Simulation summary

Within r2SCAN meta-GGA, apatite-type Ba10P6O24S is found to have an energy spacing of the two uppermost valence bands of 0.00 eV. Within r2SCAN meta-GGA, Mg3Pd12Sb (space group P4/mmm) is found to have a mean net atomic charge of Mg from Bader analysis of 1.62 e, a mean net atomic charge of Pd from Bader analysis of -0.46 e and a mean net atomic charge of Sb from Bader analysis of 0.70 e. Within r2SCAN+rVV10, C7H12N2O3 (space group P-1) is found to have a mean net atomic charge of C from Bader analysis of 0.68 e, a mean net atomic charge of H from Bader analysis of 0.15 e, a mean net atomic charge of O from Bader analysis of -1.28 e and a mean net atomic charge of N from Bader analysis of -1.34 e. CdPb5Te6 (space group C2/m, no. 12) was studied in r2SCAN+rVV10, where its mean atomic volume equals 33.0 Å3/atom. Within r2SCAN meta-GGA, GaPt12Zr3 (space group P4/mmm, no. 123) is found to have a Re(ε) at 633 nm of 8.4 and an imaginary part of the relative permittivity at 633 nm of 39. Y2Co3ZnGe4 (space group P-4m2) was studied in r2SCAN meta-GGA, where its occupation n_4s per Ge atom equals 1.4, its mean energy of the filled germanium 4s states measured from the Fermi level equals -9.18 eV, its occupation n_4p per Ge atom equals 3.1 and its mean energy of the filled germanium 4p states measured from the Fermi level equals -3.46 eV. Within r2SCAN+rVV10, Ta3Te4Se2 (space group P3m1) is found to have an occupation n_4p per Se atom of 4.4 and a mean energy of the filled selenium 4p states measured from the Fermi level of -3.25 eV. AgKRbP (space group P21/m, no. 11) was studied in r2SCAN+rVV10, where its mean atomic volume equals 28.9 Å3/atom. Within r2SCAN meta-GGA, Rh5Sc4Ca (space group P4/mmm, no. 123) is found to have a volume-normalized absorption cross section of a small nanosphere in water (400–700 nm) of 25 μm²/μm³ and a volume-normalized absorption cross section of a small nanosphere in water (700–1350 nm) of 5.2 μm²/μm³. Within r2SCAN meta-GGA, Co4NiIr3 (space group C2/m) is found to have a mean atomic volume of 12.4 Å3/atom. Within r2SCAN shifted to the HSE06 gap, SiO2 (space group Ia-3d) is found to have a refractive index in the long-wavelength limit of 1.46, an electronic contribution to the dielectric constant of 2.14, an index of refraction at 589 nm of 1.47, a V_d of 91, an optical absorption edge at 1 μm⁻¹ (direct transitions only) of 9.15 eV and a computed absorption onset energy minus bandgap of 1.56 eV. Measurements on SiO2 (amorphous) find an electronic permittivity of 2.25. Measurements on SiO2 (quartz, P3121) find a refractive index of 1.54 (rounded). ZrHf2Mg3N6 (space group C2/m, no. 12) was studied in r2SCAN meta-GGA, where its computed minimum direct energy gap equals 2.08 eV and its computed energy gap including spin-orbit interaction equals 1.50 eV. Within r2SCAN meta-GGA, Ag2SiF6 (space group C2/m, no. 12) is found to have an occupation n_4d per Ag atom of 10, a VBM-referenced center of mass of the occupied Ag 4d partial DOS of -0.41 eV, an occupation n_3p per Si atom of 0.6, a VBM-referenced center of mass of the occupied Si 3p partial DOS of -6.11 eV, an occupation n_2p per F atom of 5.6 and a VBM-referenced center of mass of the occupied F 2p partial DOS of -4.12 eV. Au6Ag (space group R-3, no. 148) was studied in r2SCAN meta-GGA, where its Fermi-level DOS including spin-orbit effects equals 0.27 per eV per atom. Ir2CaSr (space group Amm2, no. 38) was studied in r2SCAN meta-GGA, where its bare conduction-electron plasma energy E_p equals 3.43 eV, its minimum unscreened plasma energy over polarizations equals 2.84 eV, its lowest bulk plasmon energy equals 9.82 eV, its total solar absorptance of an opaque surface equals 59 %, its visible light transmittance of a 10 nm film equals 32 % and its hyperbolic spectral bandwidth Δ(ħω) equals 0.00 eV. C5H7CdCl2NO2 (space group P212121) was studied in r2SCAN+rVV10, where its E_hull equals 251 meV atom⁻¹, its atomisation energy per atom equals 4.31 eV per atom and its crystal density equals 2.26 g/cm3. DySeO3Cl (space group Pnma, no. 62) was studied in r2SCAN meta-GGA, where its K/μ equals 1.98, its longitudinal sound velocity equals 3.90 km s⁻¹, its S-wave velocity V_S equals 2.14 km s⁻¹, its Debye sound velocity v_D equals 2.39 km s⁻¹, its Debye temperature equals 269 K and its minimum lattice thermal conductivity equals 0.65 W/(m·K). Within r2SCAN meta-GGA, CsRe(H3PO4)(HPO4)2 (space group P-1) is found to have a computed band gap of 1.99 eV. CrCsH3 (space group P63/mmc, no. 194) was studied in r2SCAN meta-GGA, where its occupation n_5p per Cs atom equals 6.0, its mean energy of the filled cesium 5p states measured from the Fermi level equals -10.68 eV, its occupation n_3d per Cr atom equals 4.9, its mean energy of the filled chromium 3d states measured from the Fermi level equals -2.71 eV, its occupation n_1s per H atom equals 1.4 and its mean energy of the filled hydrogen 1s states measured from the Fermi level equals -4.97 eV. Iridium-193 Mössbauer spectra of Ga2AuIrCa (space group P4/nmm, no. 129) was studied in r2SCAN meta-GGA, where its Ir isomer shift relative to Ir metal equals 0.96 mm/s. Within r2SCAN+rVV10, CuKCsCl4 (space group P21/m, no. 11) is found to have a density of states effective mass for electrons of 20 m₀, a N_C (300 K) of 2.2e+21 cm^-3, an energy of the next same-spin conduction band above the lowest conduction band of 0.00 eV, a hole effective mass m_h* of 2.7 m₀, a m*_DOS,h of 5.0 m₀ and a valence band effective density of states N_v at 300 K of 2.8e+20 cm^-3. Pt2Pd2Sr2P3 (space group I-4m2, no. 119) was studied in r2SCAN meta-GGA, where its 4d-projected local density of states at the Fermi level per eV per strontium atom equals 0.19, its 4d-projected local density of states at the Fermi level per eV per palladium atom equals 0.31, its 5d-projected local density of states at the Fermi level per eV per platinum atom equals 0.31 and its 3p-projected local density of states at the Fermi level per eV per phosphorus atom equals 0.36. Mo2ErKO8 (space group Pbcn, no. 60) was studied in r2SCAN meta-GGA, where its density of states effective mass for electrons equals 4.2 m₀, its N_C (300 K) equals 2.1e+20 cm^-3, its splitting between the lowest and second-lowest conduction bands equals 0.00 eV, its hole effective mass m_h* equals 3.6 m₀, its m*_DOS,h equals 6.4 m₀ and its valence band effective density of states N_v at 300 K equals 4.1e+20 cm^-3. Cu2SiTe2Se (space group Cmc21) was studied in HSE06 hybrid DFT, where its computed minimum direct energy gap equals 1.20 eV, its computed energy gap including spin-orbit interaction equals 0.95 eV and its computed lowest direct energy gap with spin–orbit effects equals 1.12 eV. Sc2CS (space group R-3m, no. 166) was studied in r2SCAN meta-GGA, where its interband absorption edge equals 0.66 eV, its total solar absorptance of an opaque surface equals 63 %, its visible light transmittance of a 10 nm film equals 36 %, its hyperbolic spectral bandwidth Δ(ħω) equals 0.00 eV and its avg. Im ε_inter for λ from 800 to 2500 nm equals 5.0. Within r2SCAN+U, tavorite Li2FeVP2O8F2 is found to have a VB1–VB2 splitting in the spin channel of the VBM of 0.26 eV. AuCuGe (space group P4/nmm, no. 129) was studied in r2SCAN meta-GGA, where its hyperbolic spectral bandwidth Δ(ħω) equals 0.00 eV and its avg. Im ε_inter for λ from 800 to 2500 nm equals 33. C12H9Cl2N3O4 (space group P-1, no. 2) was studied in r2SCAN+rVV10, where its electron effective mass along an axis tilted 20 degrees from [1−10] equals 4.2 m₀, its electron m* at 18° relative to the a–b plane normal equals 12 m₀ and its m_n* at 22° to the bc-plane normal equals 21 m₀. Within r2SCAN meta-GGA, NiTi2B2 (space group P4/mbm, no. 127) is found to have a mean Bader basin volume V_Bader of Ti of 8.8 Å³, a mean Bader basin volume V_Bader of Ni of 13.0 Å³ and a mean Bader basin volume V_Bader of B of 10.5 Å³. Within r2SCAN+rVV10, YBaCl5 (space group C2/c, no. 15) is found to have a V_zz(Ba) of -6.69 ×10²¹ V/m², an asymmetry parameter of the electric field gradient at Ba of 0.74, an absolute value of eQV_zz/h at the barium nucleus of 38.2 MHz, a highest NQR transition frequency for Ba of 20.8 MHz, a V_zz(Y) of 8.58 ×10²¹ V/m² and an asymmetry parameter of the electric field gradient at Y of 0.66. InMoO4 (space group C2/c) was studied in r2SCAN+U, where its hole effective mass perpendicular to the ab plane equals 2.2 m₀ and its effective hole mass parallel to a equals 3.6 m₀. Within r2SCAN+U+rVV10, FeTl2Cl4 (space group P21, no. 4) is found to have an E_f of -1.16 eV per atom.